Calculated properties

Formula & Case & Method & Remark & Result \\
\hline
bare W(110) & reaction [C5H4N]* + Mo(PhEt)2 → [C5H4N]Mo(PhEt)* + PhEt (Mo(PhEt)2 = bis(ethylbenzene)molybdenum) at a full inhibitor layer of pyridine (bound by pyridine → C5H4N* + ½ H2; 4.7 per nm²), less one molecule per cell,, 1.48 nm² cell & r2SCAN+rVV10 & not checked against measurements; a structure isn't fully relaxed; from a constrained structure, not a true saddle; the top may be a constrained point on the way into the layer & transition-state energy (relative to the separated reactants) 1.26 eV \\
β-Si$_3$N$_4$(0001) surface with OH and NH densities of 6.0 and 6.0 nm⁻², respectively & reaction O-H* + Hf(NMe2)4 → O-Hf(NMe2)3* + HNMe2 (Hf(NMe2)4 = tetrakis(dimethylamido)hafnium) at a full inhibitor layer of (dimethylamino)trimethylsilane (bound by SiMe3(NMe2) + H* → SiC3H9* + C2H7N; 2.0 per nm²), less one molecule per cell,, 1.50 nm² periodic slab model & rev-vdW-DF2//r2SCAN+rVV10 & not checked against measurements; from a constrained structure, not a true saddle; the slab has a lower form & transition-state energy (relative to the separated reactants) -1.01 eV; activation barrier (from the adsorbed state) 0.08 eV; shift of the transition-state energy by the inhibitor (inhibited less uninhibited surface, each at its best site) -0.14 eV \\
non-crystalline SiC hydrogenated to 42 at.% H (cell formula Si$_{40}$C$_{44}$H$_{60}$) & reaction Si-CH3 + H2 → Si-H + CH4 of one molecule with one Si-CH3 bond, mean value for 3 representative bonds & r2SCAN+rVV10 & barely checked against measurements; the glass is a bond-switching model; probably about 0.2 eV too low, to judge by coupled cluster on molecules & transition-state energy (relative to the free gas and the empty glass) 2.92 eV; activation barrier (from the molecule's lowest state beside the bond) 2.83 eV \\
OH-terminated amorphous Al$_2$O$_3$ (7.2 OH nm⁻²) & reaction O-H* + MoOCl4 → O-MoOCl3* + HCl at a full inhibitor layer of (dimethylamino)trimethylsilane (bound by SiMe3(NMe2) + H* → SiC3H9* + C2H7N; 2.7 per nm²), less one molecule per cell,, 1.11 nm² periodic slab model & HSE06-D3(BJ)//r2SCAN+rVV10 & not checked against measurements; one patch of a glass that a learned potential made; the slab has a lower form & transition-state energy (relative to the separated reactants) -0.85 eV; activation barrier (from the adsorbed state) 0.16 eV; shift of the transition-state energy by the inhibitor (inhibited less uninhibited surface, each at its best site) 0.52 eV; reaction energy (from the separated reactants to the adsorbed products) -1.70 eV; reaction energy (from the separated reactants to the separated products) -1.45 eV \\
bare Ru(0001) surface & reaction MoCl5 → MoCl4* + Cl* at a full inhibitor layer of aniline (bound by aniline → C6H6N* + ½ H2; 1.9 per nm²), 1.57 nm² periodic slab model & rev-vdW-DF2//r2SCAN+rVV10 & not checked against measurements; an unconfirmed saddle; the inhibitors move aside, over an unknown barrier & transition-state energy (relative to the separated reactants) -3.82 eV; shift of the transition-state energy by the inhibitor (inhibited less uninhibited surface, each at its best site) 1.27 eV \\
bare Cu(111) & reaction Ru(dmbd)(CO)3 → Ru(dmbd)(CO)2* + CO* (Ru(dmbd)(CO)3 = tricarbonyl(2,3-dimethylbutadiene)ruthenium) at a full inhibitor layer of 3-hexyne (bound by hexyne → C6H9* + ½ H2; 2.7 per nm²), 1.48 nm² cell & r2SCAN+rVV10 & not checked against measurements & transition-state energy (relative to the separated reactants) 1.23 eV; activation barrier (from the adsorbed state) 1.86 eV; reaction energy (from the separated reactants to the adsorbed products) 0.18 eV \\
OH-terminated amorphous SiO$_2$ (4.1 OH nm⁻²) & reaction [CH3O3S]* + Ru(tmm)(CO)3 → [CH3O3S]Ru(tmm)(CO)2* + CO (Ru(tmm)(CO)3 = tricarbonyl(trimethylenemethane)ruthenium) at a full inhibitor layer of methanesulfonic acid (bound by MeSO3H + OH* → CH3SO3* + H2O; 3.4 per nm²), 1.45 nm² periodic slab model & HSE06-D3(BJ)//r2SCAN+rVV10 & not checked against measurements; from a constrained structure, not a true saddle; one patch of a glass that a learned potential made; the slab has a lower form & transition-state energy (relative to the separated reactants) 1.78 eV; activation barrier (from the adsorbed state) 2.47 eV \\
bare Mo(110) surface & reaction Hf(NMe2)4 → C8H23HfN4* + H* (by C-H scission; Hf(NMe2)4 = tetrakis(dimethylamido)hafnium) at a full inhibitor layer of (dimethylamino)trimethylsilane (bound by SiMe3(NMe2) → SiC5H14N* + ½ H2; 2.0 per nm²), less one molecule per cell,, 1.54 nm² periodic slab model & r2SCAN+rVV10 & not checked against measurements & transition-state energy (relative to the separated reactants) -2.16 eV; activation barrier (from the adsorbed state) 0.32 eV; shift of the transition-state energy by the inhibitor (inhibited less uninhibited surface, each at its best site) 1.09 eV; reaction energy (from the separated reactants to the adsorbed products) -2.88 eV \\
pristine (100) surface of TiN & reaction MoO2Cl2 → MoO2Cl* + Cl* at a full inhibitor layer of butyltrihydroxysilane (bound by Si(nBu)(OH)3 → SiC4H11O3* + ½ H2; 5.6 per nm²), less one molecule per cell,, 1.78 nm² periodic slab model & r2SCAN+rVV10 & not checked against measurements; from a constrained structure, not a true saddle & transition-state energy (relative to the separated reactants) -0.28 eV; activation barrier (from the adsorbed state) 0.91 eV; shift of the transition-state energy by the inhibitor (inhibited less uninhibited surface, each at its best site) 3.68 eV \\
a-SiOC (9 at.% C, H-free, Si$_{42}$C$_{10}$O$_{64}$ supercell) & reaction Si-O + H2O → Si-OH + H-O of one molecule with one Si-O bond, representative scissile bond of 1.61 Å, attacked Si center 4-fold coordinated by O, departing O 2-fold by Si with a bond angle of 129° & rev-vdW-DF2 on r2SCAN+rVV10 geometries & barely checked against measurements; the glass is a bond-switching model; probably about 0.2 eV too low, to judge by coupled cluster on molecules; the attacked bond doesn't fully break & transition-state energy (relative to the free gas and the empty glass) 1.35 eV; activation barrier (from the molecule's lowest state beside the bond) 1.75 eV \\
amorphous SiOCN network in which 11% of the atoms are hydrogen (simulation cell Si$_{40}$O$_{40}$N$_{18}$C$_{10}$H$_{14}$) & reaction Si-O + NH3 → Si-NH2 + H-O of one molecule with one Si-O bond, representative scissile bond of 1.64 Å, attacked Si center 4-fold coordinated by O, departing O 2-fold by Si with a bond angle of 114° & r2SCAN on r2SCAN+rVV10 geometries & barely checked against measurements; the glass is a bond-switching model; probably about 0.2 eV too low, to judge by coupled cluster on molecules; the search may have missed a lower form & transition-state energy (relative to the free gas and the empty glass) 2.15 eV; activation barrier (from the molecule's lowest state beside the bond) 2.26 eV \\
disordered RuO2 layer on Ru(0001), with 3.8 OH per nm² (a model of ruthenium's native oxide) & reaction SiMe2(NMe2)2 → SiMe2(NMe2)* + NMe2* (SiMe2(NMe2)2 = bis(dimethylamino)dimethylsilane), 1.57 nm² cell & optB88-vdW//r2SCAN+rVV10 & r2SCAN+rVV10 missed its lab check on barriers; its electronic state is in doubt; one patch of a glass that a learned potential made & transition-state energy (relative to the separated reactants) -0.39 eV \\
OH-terminated amorphous HfO$_2$ (6.7 OH nm⁻²) & reaction HfCl4 → HfCl3* + Cl* at a full inhibitor layer of trimethoxy(propyl)silane (bound by Si(nPr)(OMe)3 + H* → SiC5H13O2* + CH4O; 2.5 per nm²), 1.19 nm² periodic slab model & ωB97M-V//r2SCAN+rVV10 & not checked against measurements; from a constrained structure, not a true saddle; one patch of a glass that a learned potential made; the top may be a constrained point on the way into the layer & transition-state energy (relative to the separated reactants) -0.69 eV; shift of the transition-state energy by the inhibitor (inhibited less uninhibited surface, each at its best site) 1.86 eV \\